DFT results

[DD-PBE0 on HSE06 geometries] monoclinic HfO2 (P21/c), Mg on Hf's site next to Nb on Hf's site, charge 0, spin 1/2, about C1 symmetry, nucleus: Mg with 6 O at 2.10 to 2.23 Å, part of the defect, 2.17 Å from the atom with the most spin (remark: this charge is never the stable one; the isotropic part lacks core polarization): isotropic hyperfine constant a(²⁵Mg) = 2.11 MHz, ²⁵Mg axial hyperfine parameter b (A∥ = a + 2b) = -0.26 MHz
[r2SCAN] amorphous oxide with a metal composition of In:Ga:Zn = 2:1:3, In atom (bonded to 6 O; 2.63 Å from the defect) at interstitial H (charge +1; as a hydroxyl; nearest metals In at 2.5 Å, Zn at 2.6 Å, In at 2.6 Å, Zn at 2.7 Å and Zn at 2.8 Å) (remark: such values missed their lab check, which had only other elements; a learned potential made the glass; the sign means little, as η is near 1): ¹¹⁵In quadrupolar coupling constant C_Q = 50 MHz, η (EFG) = 0.96